[r²SCAN+rVV10//rev-vdW-DF2] SiH2Br* → SiH2* + Br* on the Si-terminated tetragonal MoSi2(112) surface (remark: not checked against measurements): energy of reaction with all species adsorbed separately = -0.56 eV
[RPBE//r²SCAN+rVV10] H-covered 4H-SiC(0001) with bilayer steps, apart from the reacting sites, reaction SiH2(g) → SiH2* (addition to dangling bonds; one Si atom bonds to the bare site) at a bare C atom at a step's edge, co-adsorbed H on an adjacent C, slab supercell with 2.62 nm² surface area per side (remark: not checked against measurements; a structure isn't fully relaxed): E(product) − E(separated reactants) = -2.40 eV
[ωB97M-V//r²SCAN+rVV10] H-covered GaN(0001) surface with (2×2) periodicity and N adatoms, reaction Ga(CH3)3(g) + H* → Ga(CH3)2* + CH4(g) (exchange with a surface group; the molecule's C atom bonds to the surface group's H atom, and the rest of the molecule stays on the surface) at a surface N adatom, 1.05 nm² supercell (remark: not checked against measurements): energy change on going from the separated reactants to the separated products = -0.87 eV, pre-desorption reaction energy, from separated reactants to adsorbed products = -1.18 eV, energy cost of desorbing the gaseous product from the surface = 0.30 eV
[rev-vdW-DF2] CH3N(CH3)NH(a) → N(CH3)2(a) + NH(a), TiN(100), N/Ti termination (remark: not checked against measurements): energy of reaction with all species adsorbed separately = -0.40 eV
[rev-vdW-DF2//r²SCAN+rVV10] a-HfO2 (6.7 OH/nm²), reaction O-H* + Hf(OtBu)4 → O-Hf(OtBu)3* + tBuOH (Hf(OtBu)4 = tetrakis(tert-butoxo)hafnium) at a full inhibitor layer of bis(dimethylamino)dimethylsilane (bound by SiMe2(NMe2)2 + H* → SiC4H12N* + C2H7N; 1.7 per nm²), surface cell area 1.19 nm² (remark: not checked against measurements; a surface atom is drawn up, over an unknown barrier; one patch of a glass that a learned potential made): reaction energy from the separated reactants to the adsorbed products = 0.47 eV, ΔEr for non-interacting reactants going to non-interacting products = 0.76 eV
[r²SCAN+rVV10//rev-vdW-DF2] reaction MoCp2Cl2* + Si(CH3)3* → MoCp2Cl* + SiCl(CH3)3* on Mo(110) (remark: this method puts whole depositions too far uphill): energy of reaction with all species adsorbed separately = -1.65 eV
[r²SCAN+rVV10//rev-vdW-DF2] the reaction Al(CH3CH(CH3)O)(N(CH3)2)2* → Al(N(CH3)2)2* + CH3CH(CH3)O* on Al-terminated γ-TiAl(110) (remark: this method puts whole depositions too far uphill; the slab's lower magnetic state isn't used): energy of reaction with all species adsorbed separately = 0.12 eV
[r²SCAN+rVV10//rev-vdW-DF2] CH2C(O)CHC(CH2)O(a) → CH2C(O)CHC(CH)O(a) + H(a) on the Rh(211) facet (remark: not checked against measurements; the slab's lower magnetic state isn't used): energy of reaction with all species adsorbed separately = -0.18 eV
[r²SCAN+rVV10//rev-vdW-DF2] cyclo[C(CH3)(SiI2)CHCHCHCH](ad) → CH3C5H4(ad) + SiI2(ad) on PtSi(011) (Si-terminated, axes b < a < c) (remark: not checked against measurements): energy of reaction with all species adsorbed separately = 0.41 eV
[r²SCAN+rVV10//rev-vdW-DF2] *SiH3SiH2SiH2 → *SiH3SiH2 + *SiH2 on the Si-terminated (111) facet of CoSi2 (remark: not checked against measurements; a pose with a barely broken bond is lower; a bond is so stretched that an adsorbate may be little more than its pieces): energy of reaction with all species adsorbed separately = -1.58 eV
[optB88-vdW//r²SCAN+rVV10] a-SiO2 (4.1 OH/nm²), reaction O-[C5H13O2Si]* + MoOCl4 → O-MoCl4(O[C5H13O2Si])* at a full inhibitor layer of trimethoxy(propyl)silane (bound by Si(nPr)(OMe)3 + H* → SiC5H13O2* + CH4O; 2.8 per nm²), less one molecule per cell,, surface cell area 1.45 nm² (remark: not checked against measurements; one patch of a glass that a learned potential made; the slab has a lower form): reaction energy from the separated reactants to the adsorbed products = -0.21 eV
[RPBE//rev-vdW-DF2] Mo(NH)Br2* → MoNBr2* + H* on the Mo/N-terminated β-Mo2N(001) surface (remark: this method puts whole depositions too far uphill): energy of reaction with all species adsorbed separately = -0.31 eV
[RPBE//rev-vdW-DF2] Ta(CH3)2Cl_ads → Ta(CH3)2_ads + Cl_ads on silicon-terminated TaSi2(10-12) (remark: this method puts whole depositions too far uphill; the surface itself rearranges): energy of reaction with all species adsorbed separately = 0.13 eV
[rev-vdW-DF2] the reaction SiHN(C(CH3)(NCH3))(CH3)* → SiN(C(CH3)(NCH3))(CH3)* + H* on Ru(0001) (remark: not checked against measurements): energy of reaction with all species adsorbed separately = -0.16 eV
[RPBE//rev-vdW-DF2] the reaction RuCl3* → RuCl2* + Cl* on Ru/Si-terminated CsCl-type RuSi(110) (remark: this method puts whole depositions too far uphill): energy of reaction with all species adsorbed separately = -0.06 eV
[rev-vdW-DF2] AlH2I_ads → AlHI_ads + H_ads on aluminum-terminated Al3Ta(110) (remark: this method puts whole depositions too far uphill): energy of reaction with all species adsorbed separately = 0.71 eV
[rev-vdW-DF2//r²SCAN+rVV10] a-TiO2 (4.1 OH/nm²), reaction O-H* + HfCl4 → O-HfCl3* + HCl at a full inhibitor layer of bis(dimethylamino)dimethylsilane (bound by SiMe2(NMe2)2 + H* → SiC4H12N* + C2H7N; 2.0 per nm²), less one molecule per cell,, surface cell area 1.46 nm² (remark: not checked against measurements; one patch of a glass that a learned potential made): ΔEr for non-interacting reactants going to non-interacting products = -0.76 eV
[rev-vdW-DF2] loss of one H atom from adsorbed CH2OH to the Si/Ti-terminated Ti5Si3(0001) surface, leaving CHOH* and H* (remark: not checked against measurements; the program warned about an electronic state): energy of reaction with all species adsorbed separately = -0.71 eV
[HSE06-D3(BJ)//r²SCAN+rVV10] a-Al2O3 (7.2 OH/nm²), reaction O-H* + IMe → O* and (IMe·H)* (IMe = 1,3-dimethylimidazol-2-ylidene), surface cell area 1.11 nm² (remark: not checked against measurements; one patch of a glass that a learned potential made; the slab has a lower form): reaction energy from the separated reactants to the adsorbed products = -1.81 eV
[rev-vdW-DF2] reaction CH* → C* + H* on Al-terminated Al3Ti(110) (remark: not checked against measurements): energy of reaction with all species adsorbed separately = 0.78 eV
[r²SCAN+rVV10//rev-vdW-DF2] reaction Si3H8* + Cl* → SiH3SiH2SiH2* + HCl* on Si-terminated C54-TiSi2(111) precovered with 10.3 Cl per nm², supercell area of 1.36 nm² (remark: not checked against measurements; the surface itself rearranges; the layer rearranges into a lower form than its reference; an adsorbed state may be short-lived; it may split as it lands; the layer has a lower arrangement that the search missed; may include a further rebuilding of the surface): energy of reaction with all species adsorbed separately = 0.92 eV
[rev-vdW-DF2//r²SCAN+rVV10] Si(110) surface with each topmost Si atom capped by one hydrogen atom, reaction Si-H* + SiMe3(NMe2) → Si-SiMe3* + HNMe2 (SiMe3(NMe2) = (dimethylamino)trimethylsilane), surface cell area 1.25 nm² (remark: not checked against measurements): reaction energy from the separated reactants to the adsorbed products = 0.00 eV, ΔEr for non-interacting reactants going to non-interacting products = 0.32 eV, reaction energy for desorption of the gaseous product = 0.32 eV
[RPBE//rev-vdW-DF2] SiHI_ads → SiI_ads + H_ads on silicon-terminated NbSi2(10-12) (remark: not checked against measurements; a pose with a barely broken bond is lower): energy of reaction with all species adsorbed separately = -0.45 eV
[r²SCAN+rVV10] a-Si3N4 surface at coverages of 4.3 nm⁻² for NH2 and 4.3 nm⁻² for NH, etch step (*N)Si(OH)3 + H2O(g) → *NH + Si(OH)4(g) (H2O breaking the last Si-N back bond; once the site has reacted with 2 H2O), at the Si atom initially coordinated to three O at 1.62, 1.64 and 1.64 Å and one N at 1.75 Å, breaking the 1.75 Å bond, 1.16 nm² supercell (remark: not checked against measurements; its edge-sharing tetrahedra may be unusually reactive; one patch of a glass that a learned potential made; one site of one small amorphous model; the surface is metastable, as it has a lower form): ΣE(isolated products) − ΣE(isolated reactants) = 0.04 eV, energy change on forming the adsorbed products from the separated reactants = -1.15 eV, energy required to desorb the volatile reaction product = 1.19 eV
[optB88-vdW//rev-vdW-DF2] the reaction SiN(C(CH3)(NCH(CH3)2))(CH(CH3)2)* → iPr-amd* + Si* on Cu(111), iPr-amd: N,N'-diisopropylacetamidinate (remark: not checked against measurements): energy of reaction with all species adsorbed separately = 0.68 eV
[r²SCAN+rVV10//rev-vdW-DF2] CNH(a) → NH(a) + C(a), Al3Sc(111), Al/Sc termination (remark: not checked against measurements; an adsorbed atom has sunk below the surface): energy of reaction with all species adsorbed separately = -1.80 eV
[RPBE//rev-vdW-DF2] surface reaction WF5(ads) + AlH3F(ads) → WHF5(ads) + AlH2F(ads) on W(110) (remark: this method puts whole depositions too far uphill): energy of reaction with all species adsorbed separately = 1.03 eV
[rev-vdW-DF2//r²SCAN+rVV10] a-InGaZnO4 (6.9 OH/nm²), reaction O-H* + Ru(EtCp)2 → O-Ru(EtCp)* + EtCpH (Ru(EtCp)2 = bis(ethylcyclopentadienyl)ruthenium) at a full inhibitor layer of butanethiol (bound by BuSH + OH* → C4H9S* + H2O; 5.2 per nm²), less one molecule per cell,, surface cell area 1.16 nm² (remark: not checked against measurements; a spectator ligand has slipped on or left its metal; one patch of a glass that a learned potential made; the reference layer relaxed to a lower form; the slab has a lower form): reaction energy from the separated reactants to the adsorbed products = 3.27 eV
[optB88-vdW//r²SCAN+rVV10] hydroxylated monoclinic ZrO2(-111), with 4.5 bridging OH per nm², reaction O-H* + HfCl4 → O-HfCl3* + HCl at a full inhibitor layer of butanethiol (bound by BuSH + OH* → C4H9S* + H2O; 3.0 per nm²), 1.33 nm² cell (remark: not checked against measurements): ΔEr for non-interacting reactants going to non-interacting products = -0.87 eV
[optB88-vdW//rev-vdW-DF2] IrH(CO)3* fragmentation step giving IrH(CO)2* + CO* on an Ir(111) slab (remark: this method puts whole depositions too far uphill): energy of reaction with all species adsorbed separately = -0.51 eV
[r²SCAN+rVV10//rev-vdW-DF2] SiHCH3* → SiCH3* + H* on the Si-terminated tetragonal WSi2(112) surface (remark: not checked against measurements): energy of reaction with all species adsorbed separately = -0.30 eV
[optB88-vdW//rev-vdW-DF2] elementary step AlH(CH3)2I(ads) + Cu(ads) → Al(CH3)2I(ads) + CuH(ads) on θ-CuAl2(001) with Al termination (remark: this method puts whole depositions too far uphill; the surface itself rearranges): energy of reaction with all species adsorbed separately = 0.03 eV